1. the reaction Ni(CH2CHCH2)(Cp)* → Ni(Cp)* + CH2CHCH2* on Ni/Si-terminated NiSi(111) precovered with 5.2 Cl per nm², 1.16 nm² cell: rev-vdW-DF2 (remark: the layer rearranges into a higher form than its reference, and a lower one may exist; the search may have missed a lower arrangement of the layer) Ni-C distance in the transition state (breaking bond) 2.91 Å, magnitude of the transition state's imaginary frequency (rigid slab) 78 cm-1, net Bader charge on the adsorbate in the transition state -0.40 e, zero-point correction to the forward barrier -0.01 eV